Computed values

Task: estimate the rev-vdW-DF2 result for Mo(HCl)(NH)* → Mo(NH)* + HCl* on the Mo/N-terminated β-Mo2N(001) surface.
Answer: Mo-Cl distance in the transition state (breaking bond) 3.16 Å, magnitude of the transition state's imaginary frequency (rigid slab) 79 cm-1, net Bader charge on the adsorbate in the transition state -0.42 e and zero-point correction to the forward barrier -0.01 eV

Q: What does rev-vdW-DF2 give for the reaction MoCp2Cl2* → MoCp2Cl* + Cl* on Mo(110) precovered with 11.4 Si per nm² (A = 1.75 nm²)?
A: The Mo-Cl distance in the transition state (breaking bond) is 3.17 Å, the magnitude of the transition state's imaginary frequency (rigid slab) is 46 cm-1, the net Bader charge on the adsorbate in the transition state is -0.29 e and the zero-point correction to the forward barrier is -0.03 eV.